{"formula": "Yb-doped tetragonal (P42/nmc) HfO₂ with Yb on 18.8% of cation sites and compensating vacancies on 4.69% of O sites", "case": "relaxed lattice parameters and positions (zero stress), one Hf₂₆Yb₆O₆₁ SQS, no configurational averaging", "xc": "r2SCAN meta-GGA", "remark": "the same calculation in r2SCAN+rVV10 missed its lab check; the polar phase is strongly distorted; a more distorted form of the stress-free polar phase is lower; the tetragonal cell is distorted, and is tetragonal only on average; nearer to cubic than to tetragonal", "relative energy (polar Pca2_1 phase = 0) [meV per formula unit]": -33.9}
{"formula": "Si dangling-bond defect of the Si_2O≡Si type near the interface of HfO₂ on Si(001)", "case": "0.4 Å into the Si from interface 1, the upper (001) face of Si against HfO2, total charge 0, reaction: Si• + H2O → Si-OH + H", "xc": "LC-ωPBE", "remark": "one path at one site in one model; the released atom ends up bonded, not free; an end point may not be fully relaxed; more than one step, with one saddle converged; not checked against measurements", "reverse energy barrier [eV]": 0.77}
{"formula": "Al2O3", "sg": "R-3c", "case": "corundum-type structure, in compression along [0001], other stresses relaxed", "xc": "r2SCAN meta-GGA", "transverse strain along [21̄1̄0] at 0.8% compressive strain [%]": 0.2, "transverse strain along [21̄1̄0] at 2% compressive strain [%]": 0.4, "transverse strain along [21̄1̄0] at 4% compressive strain [%]": 0.8, "transverse strain along [21̄1̄0] at 6% compressive strain [%]": 1.3, "transverse strain along [21̄1̄0] at 8% compressive strain [%]": 1.8, "transverse strain along [21̄1̄0] at 10% compressive strain [%]": 2.3}
{"formula": "the reaction Mo((CH3)3CNH2)((CH3)3CN)N* → Mo((CH3)3CN)N* + (CH3)3CNH2* on Mo/N-terminated β-Mo2N(001)", "xc": "optB88-vdW//rev-vdW-DF2", "remark": "the same calculation in rev-vdW-DF2 missed its lab check", "forward activation barrier from the adsorbed reactant [eV]": 1.04}
{"formula": "near-interface Si dangling bond (back bonds: 2 Si, 1 O) in a HfO₂/SiO₂/Si(001) stack", "case": "0.5 Å into the silicon from its lower (001) interface with SiO₂ (interface 4)", "xc": "r2SCAN meta-GGA", "remark": "one site in one model; one charge is only metastable; the same calculation in HSE06 failed its lab check", "ε(+1/0) − E_VBM, Si [eV]": -0.03, "ε(0/-1) − E_VBM, Si [eV]": 0.84}
{"formula": "methyl-terminated amorphous SiO₂ with residual OH (2.8 Si-CH₃ and 1.4 OH per nm²), a model of SiOCH", "case": "hexamethyldisilazane adsorbed, lateral cell area: 1.45 nm²", "xc": "rev-vdW-DF2//r2SCAN+rVV10", "remark": "not checked against measurements; one patch of a glass that a learned potential made; the slab may have a lower form", "adsorption energy for molecular (undissociated) adsorption, negative if favourable [eV]": -0.95}
{"formula": "decomposition of adsorbed Al(CH₃CH(CH₂)CH₃)3Br to adsorbed Al(CH₃CH(CH₂)CH₃)2Br and adsorbed CH₃CH(CH₂)CH₃ on Al₃Ta(110) with Al termination", "xc": "RPBE//rev-vdW-DF2", "remark": "this method puts whole depositions too far uphill", "reaction energy E_rxn, non-interacting separate adsorbates [eV]": -0.26}
{"formula": "decomposition of a surface-bound C6 chain to 2 CCC adsorbates on silicon-terminated CoSi₂(111)", "case": "chain-C6: a chain of bare carbon atoms", "xc": "rev-vdW-DF2", "remark": "not checked against measurements; the surface itself rearranges", "reaction energy E_rxn, non-interacting separate adsorbates [eV]": 1.22}
{"formula": "bare Ru(0001) versus methylated amorphous SiO2 (a model of SiOCH), with 2.8 Si-CH3 and 1.4 OH per nm²", "case": "initial uptake of tricarbonyl(trimethylenemethane)ruthenium after the inhibitor (dimethylamino)trimethylsilane (100 Pa; a layer with a one-molecule gap in each cell wherever it stays, which leaves SiOCH with none), precursor at 10 Pa", "xc": "transition-state theory on optB88-vdW//r2SCAN+rVV10 (no better than guessing on published processes)", "remark": "r2SCAN+rVV10 missed its lab check on sticking probabilities; first steps on ideal surfaces, not a film's selectivity; one patch of a glass that a learned potential made; the slab may have a lower form; this approach missed its lab check on selectivity; uptake on Ru(0001) may be too high; uptake on SiOCH may be too low", "base-10 logarithm of the uptake rate on Ru(0001) relative to SiOCH at 150 °C": 8.2}
{"formula": "gas-phase dissociative ionization e⁻ + SiCl3(dmp) → SiCl3 + dmp⁺ (rearranged) + 2 e⁻", "case": "dmp: 3-dimethylaminopropyl", "xc": "r2SCAN-D4//ωB97X-D3(BJ)", "remark": "not checked against measurements", "thermodynamic threshold (T = 0 K) [eV]": 8.70}
{"formula": "Br-covered Si(001)-2×1", "case": "reaction H2(g) + Br* → H* + HBr(g) (exchange with a surface group; the two bonds swap partners) at a surface Si atom, 2.36 nm² slab cell", "xc": "ωB97M-V//r2SCAN+rVV10", "remark": "not checked against measurements", "E_a from the adsorbed state [eV]": 2.11, "TS energy vs. separated reactants [eV]": 2.07, "reverse barrier from the adsorbed products [eV]": 1.46}
{"formula": "CeO2", "sg": "Fm-3m", "case": "cleavage on the (111) plane, fluorite-type structure, cut between atomic planes 1.57 Å apart, with O outermost on both sides", "xc": "r2SCAN meta-GGA", "dangling-bond density of the as-cut surface [per nm²]": 39.0, "longitudinal elastic constant normal to the plane [GPa]": 264}
{"formula": "o-HfO₂ (Pca2₁, polar)", "case": "(101) thin film under -3% epitaxial strain, equal biaxial, single-domain, Cartesian 1 along the longest lattice vector, 3 along +P with fluorite as the zero of polarization", "xc": "r2SCAN+rVV10", "remark": "not checked against measurements", "second-order elastic constant C11 [GPa]": 468, "second-order elastic constant C22 [GPa]": 406, "second-order elastic constant C33 [GPa]": 411, "second-order elastic constant C23 [GPa]": 146, "second-order elastic constant C13 [GPa]": 145, "second-order elastic constant C12 [GPa]": 206}
{"formula": "molybdenum (321) surface with adsorbed OH", "case": "simulation cell of 1.11 nm² in the surface plane", "xc": "rev-vdW-DF2", "remark": "at best metastable in rev-vdW-DF2", "work function for an areal density of 16.2 adsorbates per nm² [eV]": 3.04, "Bader net charge per adsorbed species (mean) at 16.2/nm² [e]": -0.59}
{"formula": "the reaction NH2* + O* → NH* + OH* on Ru/Si-terminated CsCl-type RuSi(110)", "xc": "rev-vdW-DF2", "remark": "not checked against measurements", "reaction energy E_rxn, non-interacting separate adsorbates [eV]": 0.03}
{"formula": "wurtzite GaN co-doped with Mg (4.17% of cation sites) and Ta (2.08% of cation sites)", "case": "single-domain, fully relaxed Ga₄₅Mg₂TaN₄₈ supercell, one special quasi-random structure", "xc": "DFT-LDA", "remark": "not checked against measurements", "second-order elastic constant C11 [GPa]": 350, "second-order elastic constant C12 [GPa]": 137, "second-order elastic constant C13 [GPa]": 103, "second-order elastic constant C33 [GPa]": 381, "second-order elastic constant C44 [GPa]": 91}